1. isolated neutral Sc–Sn atom pair, interaction energy as a fraction of the bare internuclear repulsion, lowest state identified: scalar-relativistic r2SCAN (remark: not checked against measurements) screening function at an interatomic distance of 0.25 Å 0.178, screening function at an interatomic distance of 0.3 Å 0.140, screening function at an interatomic distance of 0.35 Å 0.110, screening function at an interatomic distance of 0.4 Å 0.0879, screening function at an interatomic distance of 0.45 Å 0.0717, screening function at an interatomic distance of 0.5 Å 0.0595
2. P segregated to the Rh(111)/Ru(0001) coherent interface, one solute atom per 0.75 nm², with Ru strained -0.6% and -0.6% to fit a 1:1 surface-cell match at 0° rotation: r²SCAN (remark: not checked against measurements; an idealized interface, with no sites tried inside the Ru) lowest segregation energy, referenced to a substitutional site in bulk Rh (negative values favour segregation) -0.02 eV